Simulation summary

Task: estimate the LDA result for Cs6OCl4 [R-3c] (under uniaxial strain of +1% in the [0001] direction).
Answer: m_e* 0.36 m₀

Task: estimate the LDA result for ordered Rb0.5K0.5H2N [Pm] ([100] axis strained by +1.5%, remaining dimensions unchanged).
Answer: m_e* 0.39 m₀